compound  symmetry  theory  remark  result
In2Sc4O  I4/mmm, #139  SevenNet-0 (machine-learned potential)  doubtful: it relaxed to a cell whose proportions differ from the given one's by over 8%  Hill-averaged shear modulus GH 11.65 GPa; isotropic Young's modulus in the Voigt–Reuss–Hill (VRH) scheme 33.29 GPa; single-crystal elastic constant C11 140.3 GPa; single-crystal elastic constant C12 65.17 GPa; single-crystal elastic constant C13 63.13 GPa; single-crystal elastic constant C33 78.29 GPa
Ca5AuZn4  P4/mmm  PET-OMat-S (machine-learned potential)  -  Hill-averaged shear modulus GH 20.82 GPa; isotropic Young's modulus in the Voigt–Reuss–Hill (VRH) scheme 51.80 GPa; single-crystal elastic constant C11 56.19 GPa; single-crystal elastic constant C12 22.83 GPa; single-crystal elastic constant C13 23.23 GPa; single-crystal elastic constant C33 52.72 GPa
CdScCsBr6  P312, #149  DFT (PBEsol)  -  Hill-averaged shear modulus GH 4.91 GPa; isotropic Young's modulus in the Voigt–Reuss–Hill (VRH) scheme 13.15 GPa; single-crystal elastic constant C11 25.37 GPa; single-crystal elastic constant C12 12.46 GPa; single-crystal elastic constant C13 10.12 GPa
CoFe5Mn2  I4mm, #107  MEAM (force field)  -  Hill-averaged shear modulus GH 71.92 GPa; isotropic Young's modulus in the Voigt–Reuss–Hill (VRH) scheme 189.2 GPa; single-crystal elastic constant C11 289.8 GPa; single-crystal elastic constant C12 75.53 GPa; single-crystal elastic constant C13 143.6 GPa; single-crystal elastic constant C33 231.7 GPa
Ni3Pt4W2  C2/m, #12  PET-OMat-S (machine-learned potential)  -  Hill-averaged shear modulus GH 99.45 GPa; isotropic Young's modulus in the Voigt–Reuss–Hill (VRH) scheme 263.9 GPa; Hill-averaged Poisson ratio 0.327; speed of sound (longitudinal, polycrystalline) 4.705 km/s; speed of sound (shear waves, polycrystal) 2.387 km/s; Debye temperature ΘD from the average sound velocity 330.5 K
CoNi3Cu2  Pmn21  PET-OMat-S (machine-learned potential)  -  Hill-averaged shear modulus GH 69.96 GPa; isotropic Young's modulus in the Voigt–Reuss–Hill (VRH) scheme 186.1 GPa; Hill-averaged Poisson ratio 0.330; speed of sound (longitudinal, polycrystalline) 5.528 km/s; speed of sound (shear waves, polycrystal) 2.785 km/s; Debye temperature ΘD from the average sound velocity 416.7 K
Al5Cu3Ag2  Cm, #8  PET-OMat-S (machine-learned potential)  -  Hill-averaged shear modulus GH 41.60 GPa; isotropic Young's modulus in the Voigt–Reuss–Hill (VRH) scheme 109.0 GPa; Hill-averaged Poisson ratio 0.310
Zn2SnAs3  Cc  PET-MAD-S 1.6 (machine-learned potential)  -  Hill-averaged shear modulus GH 20.33 GPa; isotropic Young's modulus in the Voigt–Reuss–Hill (VRH) scheme 54.71 GPa; Hill-averaged Poisson ratio 0.345; speed of sound (longitudinal, polycrystalline) 3.975 km/s; speed of sound (shear waves, polycrystal) 1.932 km/s; Debye temperature ΘD from the average sound velocity 223.8 K
ZnY2Ge  C2/m, #12  PET-OMat-S (machine-learned potential)  -  Hill-averaged shear modulus GH 30.08 GPa; isotropic Young's modulus in the Voigt–Reuss–Hill (VRH) scheme 78.36 GPa; Hill-averaged Poisson ratio 0.303; speed of sound (longitudinal, polycrystalline) 4.274 km/s; speed of sound (shear waves, polycrystal) 2.274 km/s; Debye temperature ΘD from the average sound velocity 267.8 K
Ca4SnGeTe6  C2/m  MACE-MPA-0 (machine-learned potential)  -  Hill-averaged shear modulus GH 24.51 GPa; isotropic Young's modulus in the Voigt–Reuss–Hill (VRH) scheme 60.96 GPa; largest normal-mode wavenumber at the simulation cell's Brillouin-zone center 190.9 cm-1; Hill-averaged Poisson ratio 0.243; speed of sound (longitudinal, polycrystalline) 3.874 km/s; speed of sound (shear waves, polycrystal) 2.256 km/s
NiPdLa2Sb2  P-6m2, #187  PET-OMat-S (machine-learned potential)  -  Hill-averaged shear modulus GH 29.07 GPa; isotropic Young's modulus in the Voigt–Reuss–Hill (VRH) scheme 77.51 GPa; single-crystal elastic constant C11 136.8 GPa; single-crystal elastic constant C12 85.39 GPa; single-crystal elastic constant C13 54.28 GPa; single-crystal elastic constant C33 81.08 GPa
AlCo6Fe5  Immm, #71  PET-OMat-S (machine-learned potential)  -  Hill-averaged shear modulus GH 85.70 GPa; isotropic Young's modulus in the Voigt–Reuss–Hill (VRH) scheme 222.2 GPa; Hill-averaged Poisson ratio 0.296; speed of sound (longitudinal, polycrystalline) 6.126 km/s; speed of sound (shear waves, polycrystal) 3.295 km/s; Debye temperature ΘD from the average sound velocity 484.3 K
Fe3Mg2P  R-3m, #166  PET-OMat-S (machine-learned potential)  not the ground state  Hill-averaged shear modulus GH 73.04 GPa; isotropic Young's modulus in the Voigt–Reuss–Hill (VRH) scheme 175.2 GPa; single-crystal elastic constant C11 197.8 GPa; single-crystal elastic constant C12 43.11 GPa; single-crystal elastic constant C13 45.20 GPa; single-crystal elastic constant C33 213.1 GPa
Hg2SnCs2Te4  C2/m, #12  SevenNet-0 (machine-learned potential)  -  Hill-averaged shear modulus GH 6.37 GPa; isotropic Young's modulus in the Voigt–Reuss–Hill (VRH) scheme 16.76 GPa; Hill-averaged Poisson ratio 0.315; speed of sound (longitudinal, polycrystalline) 1.978 km/s; speed of sound (shear waves, polycrystal) 1.029 km/s; Debye temperature ΘD from the average sound velocity 100.5 K
VMg2I6  P-31m, #162  rVV10  -  Hill-averaged shear modulus GH 11.05 GPa; isotropic Young's modulus in the Voigt–Reuss–Hill (VRH) scheme 28.18 GPa; single-crystal elastic constant C11 50.84 GPa; single-crystal elastic constant C12 15.02 GPa; single-crystal elastic constant C13 9.83 GPa; single-crystal elastic constant C33 27.32 GPa
Pt3AlCu2Ti4  Amm2, #38  EAM (force field)  -  Hill-averaged shear modulus GH 35.74 GPa; isotropic Young's modulus in the Voigt–Reuss–Hill (VRH) scheme 98.50 GPa; largest normal-mode wavenumber at the simulation cell's Brillouin-zone center 296.5 cm-1; enthalpy of mixing ΔH_mix from the I4mm end members Ti2CuAl2 and Ti2CuPt2 26.33 meV per atom; Hill-averaged Poisson ratio 0.378; speed of sound (longitudinal, polycrystalline) 4.242 km/s
LiMgLa2Au4Zn4  C2/m  SevenNet-l3i5 (machine-learned potential)  -  Hill-averaged shear modulus GH 10.85 GPa; isotropic Young's modulus in the Voigt–Reuss–Hill (VRH) scheme 30.74 GPa; largest normal-mode wavenumber at the simulation cell's Brillouin-zone center 258.6 cm-1; enthalpy of mixing ΔH_mix from the P-3m1 end members MgLaAu2Zn2 and LiLaAu2Zn2 0.961 meV per atom; Hill-averaged Poisson ratio 0.417; speed of sound (longitudinal, polycrystalline) 2.894 km/s
BiBaLiCl6  P312, #149  DFT (PBEsol)  -  Hill-averaged shear modulus GH 8.45 GPa; isotropic Young's modulus in the Voigt–Reuss–Hill (VRH) scheme 22.71 GPa; single-crystal elastic constant C11 37.41 GPa; single-crystal elastic constant C12 20.77 GPa; single-crystal elastic constant C13 19.19 GPa; single-crystal elastic constant C33 28.35 GPa
AlGa7P4As4  P3m1, #156  GFN1-xTB (tight binding)  -  Hill-averaged shear modulus GH 33.80 GPa; isotropic Young's modulus in the Voigt–Reuss–Hill (VRH) scheme 86.16 GPa; single-crystal elastic constant C11 113.0 GPa; single-crystal elastic constant C12 45.21 GPa; single-crystal elastic constant C13 30.68 GPa; single-crystal elastic constant C33 134.0 GPa
SrNi2F6  P-31m  SevenNet-0 (machine-learned potential)  -  Hill-averaged shear modulus GH 25.22 GPa; isotropic Young's modulus in the Voigt–Reuss–Hill (VRH) scheme 67.73 GPa; single-crystal elastic constant C11 107.7 GPa; single-crystal elastic constant C12 60.88 GPa; single-crystal elastic constant C13 55.13 GPa; single-crystal elastic constant C33 91.15 GPa
Ni2Pd2Pt6CoMn  Pm, #6  MACE-MPA-0 (machine-learned potential)  -  Hill-averaged shear modulus GH 75.06 GPa; isotropic Young's modulus in the Voigt–Reuss–Hill (VRH) scheme 200.8 GPa; largest normal-mode wavenumber at the simulation cell's Brillouin-zone center 221.7 cm-1; Hill-averaged Poisson ratio 0.338; speed of sound (longitudinal, polycrystalline) 4.451 km/s; speed of sound (shear waves, polycrystal) 2.203 km/s
Ga3AlAu4Zr4  P-43m, #215  DFT (PBEsol)  -  Hill-averaged shear modulus GH 53.81 GPa; isotropic Young's modulus in the Voigt–Reuss–Hill (VRH) scheme 141.8 GPa; single-crystal elastic constant C11 183.0 GPa; single-crystal elastic constant C12 103.3 GPa; single-crystal elastic constant C44 65.80 GPa; Hill-averaged Poisson ratio 0.318
Zn2Cd3SeTe4  R3m, #160  Stillinger-Weber (force field)  -  Hill-averaged shear modulus GH 21.81 GPa; isotropic Young's modulus in the Voigt–Reuss–Hill (VRH) scheme 56.97 GPa; single-crystal elastic constant C11 83.83 GPa; single-crystal elastic constant C12 35.43 GPa; single-crystal elastic constant C13 30.86 GPa; single-crystal elastic constant C33 78.90 GPa
BaSr2SnO  P4/mmm  DFT (PBEsol)  -  Hill-averaged shear modulus GH 34.24 GPa; isotropic Young's modulus in the Voigt–Reuss–Hill (VRH) scheme 82.28 GPa; largest normal-mode wavenumber at the simulation cell's Brillouin-zone center 253.4 cm-1; enthalpy of mixing ΔH_mix from the Pm-3m end members Ba3SnO and Sr3SnO 22.74 meV per atom; Hill-averaged Poisson ratio 0.201; speed of sound (longitudinal, polycrystalline) 4.185 km/s